I* on Ni/Si-terminated NiSi(111) bearing 7.8 Ni* per nm², 1.16 nm² of surface per periodic cell / optB88-vdW//rev-vdW-DF2 (remark: the same calculation in rev-vdW-DF2 missed its lab check on clean surfaces) / adsorption energy (negative values indicate binding): -3.31 eV / adsorption energy relative to that on the clean surface (positive = destabilized): -0.51 eV
zinc-blende InP [F-43m], Ca migration by the vacancy mechanism, path: the lowest for long-range travel, on In's site, paired with a vacancy of In, charge -4 / DFT-HSE06 (remark: the pair may not be bound; a rival form or path lies close; the same calculation in r2SCAN missed its lab check) / lowest principal value of the elastic dipole difference, saddle point minus orientation-averaged ground state (positive = expansive): -8.2 eV / middle principal value of the elastic dipole difference between the transition state and the orientational average of the ground state, positive for expansion: -0.5 eV / highest principal value of the activation elastic dipole tensor (saddle point minus orientation-averaged ground state, positive for expansion): 2.3 eV
RhSi (rhodium silicide) [No. 62], interstitial Ni (Ni_i) diffusion, lattice parameters b < a < c / optB86b-vdW on r²SCAN geometries (remark: not checked against measurements) / energy barrier for migration parallel to [010]: 1.64 eV / 3D migration barrier: 2.50 eV / solution energy at the highest saddle point, relative to bulk Ni: 2.81 eV
the reaction SiH3Cl* → SiH2Cl* + H* on Si-terminated NbSi2(10-12) precovered with 13.7 Si per nm², 1.53 nm² cell / harmonic transition-state theory on optB88-vdW//rev-vdW-DF2 (remark: the same calculation in rev-vdW-DF2 missed its lab check on clean surfaces' barriers; the surface itself rearranges; the layer has a lower arrangement that the search missed) / log₁₀(k_−1/s⁻¹), reverse step, per site with θ = 1 for each reacting adsorbate, T = 300 °C: -1.2
gas-phase dissociative ionization e⁻ + AsH(NEtMe)2 → As(NEtMe)2⁺ + H + 2 e⁻ / CCSD(T)//ωB97X-D3(BJ) (remark: not checked against measurements) / 0 K thermochemical limit for the reaction: 8.53 eV
amorphous oxide of In and Ga in the atomic ratio 1:1, Ga atom (bonded to 5 O at 1.83 to 2.13 Å), quenched sample no. 6, free of defects / LAK on r²SCAN geometries (remark: such values missed their lab check; a learned potential made the glass) / nuclear quadrupole coupling constant C_Q of ⁷¹Ga: -13.4 MHz
gas-phase H2O activation by Ir(CH2CHCH2)(CO)2 through oxidative addition to yield IrH(CH2CHCH2)(OH)(CO)2 / transition-state theory with Eckart tunneling on PBE0-D3(BJ)//ωB97X-D3(BJ) (remark: the same calculation in ωB97M-V missed its lab check on rates; may be far slower at low pressure) / log10(k∞/cm³ molecule⁻¹ s⁻¹) at 100 °C: -33.4 / log10(k∞/cm³ molecule⁻¹ s⁻¹) at 200 °C: -29.2 / log10(k∞/cm³ molecule⁻¹ s⁻¹) at 300 °C: -26.5 / log10(k∞/cm³ molecule⁻¹ s⁻¹) at 400 °C: -24.5
WSi2 (tungsten disilicide) [No. 139], F interstitial, F incorporated from HF with loss of H2, at its preferred site coordinated to 1 Si and 1 W / DFT-r2SCAN (remark: not checked against measurements) / solution energy E_sol excluding zero-point energy: 5.65 eV / heat of solution with zero-point correction: 5.61 eV